HSE06 ΔSCF on r2SCAN+rVV10 geometries run on bare a-InGaZnO4, surface Zn atom (bonded to 3 O, and to N of the adsorbate; 1.6 Å below the adsorbate-free surface's top heavy atom) beside intact adsorbed HNMe2, surface concentration Γ = 0.86 nm⁻² (remark: its lab check passed, but had no case like this; one small patch, and a learned potential made the glass) finished: EB(Zn 2p3/2) − EB(substrate Zn 2p3/2) = 0.17 eV
r2SCAN+rVV10//rev-vdW-DF2 run on the reaction AlH2(acac)* → AlH(acac)* + H* on Al-terminated θ-CuAl2(001), acac: acetylacetonate (remark: this method puts whole depositions too far uphill; the surface itself rearranges) finished: reaction energy at infinite separation of the adsorbed species = 0.31 eV
HSE06 on r2SCAN geometries run on heavily germanium-doped ZnO (P63mc, 2.78% of the zinc replaced, 1.2×10²¹ dopant atoms/cm³), non-SOC calculation, ordered array of neutral impurities, host at its undoped r2SCAN lattice constants (remark: this method missed its lab check) finished: optical (conductivity) effective mass of electrons = 0.515 m0, unscreened plasma energy ħω_p = 2.51 eV
ωB97M-V/SMD//B3LYP-D4 with 12 explicit outer waters run on ligand exchange [V(H2O)6]³⁺ + F⁻ → [VF(H2O)5]²⁺ + H2O in water (remark: this method missed its lab check; the method's mean absolute error on like measurements is 1.8 log units) finished: lg K for complex formation at 25 °C = 4.2, ΔrG⦵(25 °C) = -24.1 kJ mol⁻¹
HSE06-D3//r2SCAN+rVV10 run on WF6 on clean α-Al2O3(0001), coverage 0.73 per nm², reacted: split into WF4 (on Al and O) and 2 × F (on Al), 2 W-F bonds opened (remark: not checked against measurements; other products may be lower) finished: energy change on reactive adsorption of the gas-phase molecule (negative if exothermic) = -3.69 eV
PBEsol run on hafnium(III) nitride [Fm-3m, #225], randomly placed Hf vacancies, c = 2.9/100 per lattice site, or 6% relative to Hf sites only finished: typical Hf–Hf nearest-neighbor distance = 3.10 Å, typical nearest-neighbor distance from Hf to N = 2.20 Å, typical N–N nearest-neighbor distance = 3.10 Å
r2SCAN run on initially bare Cu(111), after adding 9.1 Cl per nm², one impact of a neutral 25 eV Ar atom, incident along the normal, on a line that passes 0.30 Å from Cu 0.5 Å below the top and 1.30 Å from Cu 2.5 Å below the top, slab at 0 K, at the moment of the greatest force on the projectile (remark: not checked against measurements; one trajectory, not a mean) finished: potential energy with respect to the substrate at rest and the projectile at infinite separation = 16.23 eV
rev-vdW-DF2//r2SCAN+rVV10 run on atomic Cl adsorbed on Ge(100)-(2×1), with one H on each dimer atom, coverage 0.78 per nm² (remark: not checked against measurements; a self-trapped state could be lower; the gap nearly closes, so it's sensitive to the cell and method) finished: Ead (negative values indicate attraction to the surface) = -2.01 eV, adsorption energy relative to ½ Cl2 = -0.60 eV